IrCo2(001) surface in C2/m, 11.6 Å thick film by DFT-PBEsol -> work function 5.35 eV
AuGaSe2 in P42/m, phosphorus-for-selenium substitution (P_Se), substitution level 1/16 by DFT (r2SCAN) -> substitution energy 1.72 eV